Computed values

Within PET-OMAD-S (machine-learned potential), tetragonal Sr4CaCu (No. 123) is found to have a shear modulus (VRH average) of 9.12 GPa, a Young's modulus (Voigt–Reuss–Hill average) of 23.06 GPa, a second-order elastic constant C11 of 39.28 GPa, a second-order elastic constant C12 of 2.30 GPa, a second-order elastic constant C13 of 9.19 GPa and a second-order elastic constant C33 of 27.45 GPa. tetragonal Zr2CoNiSb2 (No. 115) (constrained to the Zr2CoNiBi2 lattice) was studied in MACE-MPA-0 (machine-learned potential), where its shear modulus (VRH average) equals 70.31 GPa, its Young's modulus (Voigt–Reuss–Hill average) equals 170.8 GPa, its second-order elastic constant C11 equals 194.8 GPa, its second-order elastic constant C12 equals 56.60 GPa, its second-order elastic constant C13 equals 50.09 GPa and its second-order elastic constant C33 equals 193.6 GPa. B2NP (Pmn21) was studied in DFT-PBEsol, where its shear modulus (VRH average) equals 205.1 GPa, its Young's modulus (Voigt–Reuss–Hill average) equals 473.5 GPa, its Hill-averaged Poisson ratio equals 0.154, its theoretical Vickers hardness (Hv, empirical model) equals 30.97 GPa and its polycrystalline longitudinal sound velocity equals 12.46 km s⁻¹. Within MACE-MPA-0 (machine-learned potential), tetragonal CuScOTe (No. 129) is found to have a shear modulus (VRH average) of 27.17 GPa, a Young's modulus (Voigt–Reuss–Hill average) of 72.28 GPa, a second-order elastic constant C11 of 139.7 GPa, a second-order elastic constant C12 of 49.54 GPa, a second-order elastic constant C13 of 46.98 GPa and a second-order elastic constant C33 of 87.72 GPa.